DFT results

- BaNi$_2$(AsO$_4$)$_2$ [No. 148]: r2SCAN+U average on-site harmonic force constant for barium 59 N/m, average on-site harmonic force constant for nickel 214 N/m, average on-site harmonic force constant for arsenic 768 N/m, average on-site harmonic force constant for oxygen 256 N/m